Formula	Symmetry	System	Theory	Remark	Result	observed
ordered Si<sub>0.75</sub>Ge<sub>0.25</sub>	Imm2, orthorhombic	P substitutional on Ge (P<sub>Ge</sub>), 1 of 8 replaced	DFT-PBE	-	substitutional energy 0.2 eV	-
CsSrCl<sub>3</sub>	Cmcm, orthorhombic	(110) face, 12.4 Å thick film	PBE+D3	-	ionisation energy 6.5 eV	-
ordered Hf<sub>0.125</sub>Ti<sub>0.875</sub>Si	Pm, monoclinic	Al substitutional on Si (Al<sub>Si</sub>) (site 8 of 8), doped with 6.25% aluminum	DFT-r2SCAN	-	density of states N(E) averaged over approximately E<sub>F</sub> ± 0.4 eV 0.380 states/eV per atom	-
CuCo<sub>2</sub>S<sub>4</sub>	I4<sub>1</sub>/amd, tetragonal	Ag substitutional on Cu (Ag<sub>Cu</sub>), 1 of 4 replaced	DFT-PBE	doubtful: it includes the strain energy of another functional's geometry	substitutional energy 0.7 eV	-
Li<sub>6</sub>Sb<sub>2</sub>Se<sub>3</sub>S<sub>3</sub>	P1, triclinic	-	HSE03	doubtful: it includes the strain energy of another functional's geometry	mixing enthalpy with respect to R-3 Li<sub>3</sub>SbS<sub>3</sub> and R-3 Li<sub>3</sub>SbSe<sub>3</sub> 5.539 meV per atom	-
E-phase TiNiSi	-	(100) face, 6.2 Å thick film	DFT (LDA)	doubtful: it includes the strain energy of another functional's geometry	surface energy 3.1 J/m^2	-
RuNi	R-3m, rhombohedral	(10-10) face, 4.5 Å thick film	DFT-PBE	doubtful: it includes the strain energy of another functional's geometry	surface energy 2.5 J/m^2	-
TiSiO<sub>4</sub>	Cmmm, orthorhombic	(100) face, 9.4 Å thick film	DFT-r2SCAN	-	surface energy 1.0 J/m^2	-
ordered In<sub>0.25</sub>Al<sub>0.75</sub>N	P3m1, trigonal	-	HSEsol	-	computed band-gap energy 2.6 eV	-
CsPbBr<sub>3</sub>	Pnma, orthorhombic	(010) face, 4.5 Å thick film	DFT (LDA)	-	electron affinity 3.0 eV	-
TaMoN<sub>2</sub>	P3m1, trigonal	-	DFT-PBE	-	lattice constant a 2.901 angstrom; unit-cell parameter c 11.56 angstrom	-
PbSnO<sub>2</sub>	P4mm, tetragonal	2D sheet, 2-layer-thick film	rev-vdW-DF2	doubtful	electron affinity 2.2 eV	-
In<sub>2</sub>GaSeS<sub>3</sub>	P3m1, trigonal	-	DFT (LDA)	-	density of states N(E) averaged over approximately E<sub>F</sub> ± 0.2 eV 0.421 states/eV per atom	-
ScAlO3	R3c	-	DFT-PBE	-	mass per unit volume 3.963 g cm⁻³; average nearest-neighbor distance ⟨d<sub>NN</sub>⟩ 1.928 angstrom; lattice constant a 5.111 angstrom; unit-cell parameter c 13.32 angstrom; average bond length from Al to its 6 closest atoms 1.943 angstrom	ScAlO3 (perovskite, Pnma): density 4.28 g/cm³
Bi<sub>2</sub>AsSbSe<sub>3</sub>Te<sub>3</sub>	-	2D sheet	DFT-r2SCAN	doubtful	direction-averaged hole mass m<sub>h</sub> (harmonic mean) 0.609 m₀	-
α-Al<sub>2</sub>O<sub>3</sub>	-	(0001) face, 4.4 Å thick film	DFT-PBE	-	electron affinity 2.2 eV	Al2O3 (phase not stated): electron affinity 1.35 eV
FeCu<sub>3</sub>	P4/mmm, tetragonal	-	DFT (LDA)	-	computed band-gap energy 0.0 eV	-
ordered AlP<sub>0.2</sub>As<sub>0.8</sub>	Imm2, orthorhombic	(100) face, 8.0 Å thick film	HSE06@PBE	-	electron affinity 3.9 eV	-
Mo4S2Se3Te3	P3m1	neutral S vacancy (site 2 of 2), 36-atom cell	DFT-HSE06	doubtful	total spin moment m<sub>s</sub> of the cell 0.222 μ_B; max. atomic spin moment m<sub>s</sub> 0.056 μ_B	-
Hf<sub>2</sub>TiSnO<sub>8</sub>	P2, monoclinic	-	DFT-r2SCAN	doubtful: it includes the strain energy of another functional's geometry	mixing enthalpy with respect to P2/c HfTiO<sub>4</sub> and P2/c HfSnO<sub>4</sub> 9.436 meV per atom	-
ordered Sn<sub>0.5625</sub>Si<sub>0.4375</sub>	Cmm2, orthorhombic	-	PET-OMAD-S (machine-learned potential)	-	enthalpy of formation 0.1 eV per atom	-
Mg2Zn3S3Se2	R3m	(11-20) surface, 7.9 Å film	DFT-PBEsol	-	surface energy 0.4 J/m^2	-
Sn<sub>3</sub>PbS<sub>4</sub>	Pm-3m, cubic	-	revPBE	doubtful: it includes the strain energy of another functional's geometry	mixing enthalpy with respect to Fm-3m PbS and Fm-3m SnS 5.373 meV per atom	-
lithium niobite (LiNbO<sub>2</sub>)	-	(11-20) face, 4.3 Å thick film	DFT-r2SCAN	-	ionisation energy 2.9 eV	-
WMoSe<sub>2</sub>Te<sub>2</sub>	Pm, monoclinic	I substitutional on Se (I<sub>Se</sub>) (site 1 of 4), doped with 25% iodine	rev-vdW-DF2	-	lattice constant a 6.129 angstrom; cell length b 3.439 angstrom; unit-cell parameter c 14.22 angstrom; ⟨d<sub>NN</sub>⟩ (dopant site, 3-fold coordination) 2.855 angstrom; change in cell volume per atom 6.356 %	-
ordered Ga<sub>0.5</sub>Al<sub>0.5</sub>As	Cm, monoclinic	neutral antisite Al on the Ga sublattice (Al<sub>Ga</sub>) (site 2 of 4), 32-atom supercell, elemental reference states	DFT-PBEsol	-	ΔE<sub>f</sub> -0.3 eV	-
TiNbFe<sub>4</sub>	P6<sub>3</sub>mc, hexagonal	-	DFT (LDA)	-	enthalpy of formation -0.4 eV per atom	-
ordered MoS<sub>0.25</sub>Se<sub>1.75</sub>	Cm, monoclinic	2D sheet, 2-layer-thick film	HSE06@PBE	-	computed E<sub>g</sub>^dir 1.725 eV	-
calcite-type AlBO3	R-3c	Zn substituting for B, 1 in 8	DFT (LDA)	-	computed largest eigenvalue gap in the neighborhood of the Fermi level 5.241 eV; computed HOMO-LUMO energy gap ΔE<sub>HL</sub> 0.000 eV	-
D022 HfAl3	I4/mmm	-	DFT-PBE	-	density of states N(E) averaged over approximately E<sub>F</sub> ± 0.4 eV 0.331 states/eV per atom	-
BaHCl	-	(100)-oriented slab, thickness ≈ 9 Å, Sr substituted for the outermost Ba	DFT-PBEsol	-	computed E<sub>g</sub>^dir 3.916 eV	-
ordered Mg<sub>0.5</sub>Zn<sub>0.5</sub>Se	P3m1, trigonal	neutral interstitial H atom (H<sub>i</sub>), 36-atom supercell, elemental reference states	DFT-PBE	doubtful: it includes the strain energy of another functional's geometry	ΔE<sub>f</sub> 1.9 eV	-